## Cd2ZnS3 (space group P3m1)
PET-OMAD-S (machine-learned potential) results
formation enthalpy: -0.7 eV per atom

## SnSi2GeO8 (space group P-4m2), 1 + 1 superlattice
SevenNet-l3i5 (machine-learned potential) results
formation enthalpy: -2.1 eV per atom

## monoclinic TiCl4 (space group No. 13)
MACE-MPA-0+D3(BJ) (machine-learned potential) results
formation enthalpy: -1.8 eV per atom

## rhombohedral YInN2 (space group No. 166)
LDA results
formation enthalpy: -1.1 eV per atom

## tetragonal ScHgInC2 (space group No. 115)
r²SCAN results
remark: doubtful: it includes the strain energy of another functional's geometry
formation enthalpy: 0.8 eV per atom

## In2Al2SSe3 (space group P3m1)
PBE+D3(BJ) results
formation enthalpy: -0.6 eV per atom

## orthorhombic SbSI (space group No. 62)
PBE+D3(BJ) results
formation enthalpy: -0.5 eV per atom
observed: SbSI (phase not stated): formation enthalpy = -25.4 kcal/mol (vapour pressure measurement)

## CdInAlS4, free-standing 2D crystal
PBE+D3(BJ) results
formation enthalpy: -0.8 eV per atom

## monoclinic Ag2InSn (space group No. 10), 1 + 1 superlattice
PBEsol results
formation enthalpy: 0.0 eV per atom

## Sb2Se2Te, free-standing 2D crystal
LDA results
remark: doubtful: it includes the strain energy of another functional's geometry
formation enthalpy: -0.2 eV per atom

## orthorhombic W2TiRuIr4 (space group No. 25), 1 + 1 superlattice
PET-MAD-S 1.6 (machine-learned potential) results
formation enthalpy: -0.4 eV per atom

## hexagonal ordered Mo0.5W0.5Ru2Co (space group No. 187), 1 + 1 superlattice
MACE-MPA-0 (machine-learned potential) results
formation enthalpy: 0.1 eV per atom

## monoclinic YNbO4 (space group No. 13)
SCAN results
remark: doubtful: it includes the strain energy of another functional's geometry
formation enthalpy: -3.4 eV per atom

## tetragonal ordered Sr0.5Ca0.5H2 (space group No. 123), 1 + 1 superlattice
PBE results
formation enthalpy: -0.5 eV per atom

## tetragonal Hf2PdZn (space group No. 123)
PBEsol results
formation enthalpy: -0.4 eV per atom

## NbSe2, free-standing 2D crystal
PET-OMAD-S (machine-learned potential) results
remark: doubtful: it includes the strain energy of another functional's geometry
formation enthalpy: -0.9 eV per atom

## InGaSe2, sheet
r2SCAN+D3(BJ) results
remark: doubtful: it includes the strain energy of another functional's geometry
formation enthalpy: -0.6 eV per atom

## ZrTaGe2Si2 (space group P2), 2 + 2 superlattice
PBE results
formation enthalpy: -0.4 eV per atom

## tetragonal ordered SnTe0.5Se0.5 (space group No. 123)
SevenNet-l3i5 (machine-learned potential) results
formation enthalpy: -0.3 eV per atom

## chalcopyrite CuGaSe2
PBE results
formation enthalpy: -0.5 eV per atom
observed: formation enthalpy = -316.6 kJ/mol

## cubic Cs2CdPbCl6 (space group No. 225)
PET-OMAD-S (machine-learned potential) results
formation enthalpy: -1.5 eV per atom

## TaS2, sheet
rev-vdW-DF2 results
formation enthalpy: -1.1 eV per atom

## monoclinic Ir2Cu3Ni3 (space group No. 13), 2 + 2 superlattice
PBE results
formation enthalpy: 0.1 eV per atom

## monoclinic Mg3In3Ge2 (space group No. 6)
r2SCAN+D3(BJ) results
remark: doubtful: it includes the strain energy of another functional's geometry
formation enthalpy: -0.1 eV per atom